Calculations on C4H8N16O2 (P-1) with r2SCAN+rVV10 shifted to the HSE06 gap yield a refractive index at 589 nm (at 21° from c) of 1.58, a refractive index at 589 nm (at 56° from b) of 2.02 and a refractive index at 589 nm (at 26° from a) of 2.94. With r2SCAN+U shifted to the HSE06 gap, we obtain for FrCrF4 (P-62m) a refractive index at 589 nm (across c) of 1.56 and a refractive index at 589 nm (along c) of 1.55. With r2SCAN+rVV10 shifted to the HSE06 gap, we obtain for Sn3EuI8 (R-3m) a refractive index at 589 nm (across c) of 2.42 and a refractive index at 589 nm (along c) of 2.33. With r2SCAN shifted to the HSE06 gap, we obtain for MnRaH9 (P6_3/mmc) a refractive index at 589 nm (across c) of 1.95 and a refractive index at 589 nm (along c) of 2.00. With r2SCAN+U shifted to the HSE06 gap, we obtain for CeNaP4O12 (P2_1/c) a refractive index at 589 nm (along b) of 1.55, a refractive index at 589 nm (along a) of 1.56 and a refractive index at 589 nm (perpendicular to the ab plane) of 1.58. With r2SCAN shifted to the HSE06 gap, we obtain for MnNiSe2 (P-3m1) a refractive index at 589 nm (across c) of 4.16 and a refractive index at 589 nm (along c) of 4.33. With r2SCAN+rVV10 shifted to the HSE06 gap, we obtain for Ac2LaRb3S6 (C2/m) a refractive index at 589 nm (at 33° from c) of 2.09, a refractive index at 589 nm (along b) of 2.20 and a refractive index at 589 nm (at 50° from a) of 2.20. Calculations on Rb2AsF8 (C2/m) with r2SCAN shifted to the HSE06 gap yield a refractive index at 589 nm (along b) of 1.34, a refractive index at 589 nm (at 21° from a) of 1.35 and a refractive index at 589 nm (at 45° from c) of 1.48.